The (100) surface of Ga3Al2Sb5 (C2) (9.7 Å film) was studied in rev-vdW-DF2, where its VBM depth below vacuum equals 4.95 eV.
A sheet of Li2ThBr6 (P-31m) (1 layer) was studied in r²SCAN+rVV10+SOC, where its electron affinity equals 3.39 eV.
Hf2Ta3Si4 (P21/c) was studied in PBEsol, where its average volume per atom equals 16.0 Å³/atom.
The (111) face of Co8N (Fm-3m) (4.1 Å thick film) was studied in HSE06 (remark: doubtful: the run may have ended in a false, metastable or unconverged electronic or spin state), where its work function equals 4.70 eV.